r²SCAN gives the (10-12) facet of CaIn<sub>2</sub> [P6<sub>3</sub>/mmc, no. 194] an adsorption energy of intact N<sub>2</sub> (r²SCAN) of -0.30 eV.

r²SCAN gives the (0001) facet of niobium gallium carbide MAX phase an adsorption energy of intact N<sub>2</sub> (r²SCAN) of -2.17 eV.

r²SCAN gives the (010) facet of CeIrZn<sub>2</sub> [Cmcm, no. 63] an adsorption energy of intact N<sub>2</sub> (r²SCAN) of -0.89 eV.

r²SCAN gives the (10-11) facet of AlB2-type hafnium diboride an adsorption energy of intact N<sub>2</sub> (r²SCAN) of -0.59 eV.

r²SCAN predicts that the (210) surface of ZrP2 [Pnma] has an adsorption energy of intact N<sub>2</sub> (r²SCAN) of -0.54 eV.

r²SCAN gives the (010) facet of FeCo<sub>6</sub>Ga<sub>5</sub> [Cmmm, no. 65] an adsorption energy of intact N<sub>2</sub> (r²SCAN) of -0.44 eV.

r²SCAN gives the (001) surface of SrRhGa4Ge2 [P4/mmm] an adsorption energy of intact N<sub>2</sub> (r²SCAN) of -0.19 eV.

r²SCAN gives the (101) facet of L10 iron palladium an adsorption energy of intact N<sub>2</sub> (r²SCAN) of -0.21 eV.

r²SCAN gives the (0001) facet of Ba<sub>2</sub>RhCu [P6<sub>3</sub>/mmc, no. 194] an adsorption energy of intact N<sub>2</sub> (r²SCAN) of -0.19 eV.

r²SCAN gives the (221) facet of Fe<sub>5</sub>Ga<sub>3</sub> [Cmmm, no. 65] an adsorption energy of intact N<sub>2</sub> (r²SCAN) of -0.31 eV.

r²SCAN gives the (-111) facet of Ni<sub>7</sub>RhSi<sub>8</sub> [P-1, no. 2] an adsorption energy of intact N<sub>2</sub> (r²SCAN) of -0.61 eV.

r²SCAN predicts that the (0001) surface of Co5Al6 [P-3m1] has an adsorption energy of intact N<sub>2</sub> (r²SCAN) of -0.95 eV.

r²SCAN gives the (001) surface of ZrSnTe [P4/nmm] an adsorption energy of intact N<sub>2</sub> (r²SCAN) of -0.12 eV.

r²SCAN predicts that the (130) facet of LaSnBi [Cmcm, no. 63] has an adsorption energy of intact N<sub>2</sub> (r²SCAN) of -0.74 eV.

r²SCAN predicts that the (001) surface of Ca3Pt4Al7 [C2/m] has an adsorption energy of intact N<sub>2</sub> (r²SCAN) of -0.30 eV.

r²SCAN gives the (131) facet of YGe<sub>3</sub> [Cmcm, no. 63] an adsorption energy of intact N<sub>2</sub> (r²SCAN) of -0.42 eV.